Simulation summary

| compound | case | method | remark | trap energy ET − EV for the 0/-1 transition, with respect to the Si₀.₇₅Ge₀.₂₅ valence band [eV] | trap energy ET − EV for the 0/-2 transition, with respect to the Si₀.₇₅Ge₀.₂₅ valence band [eV] |
|---|---|---|---|---|---|
| B on Si's site with added H near the interface of pseudomorphic Si0.75Ge0.25 on Si(001) | distance from interface 1 into the Si₀.₇₅Ge₀.₂₅: 7.6 Å | TASK | one site in one model; one charge is only metastable; the passivant doesn't stay bonded at the defect; the same calculation in HSE06 missed its lab check | 1.70 | 1.00 |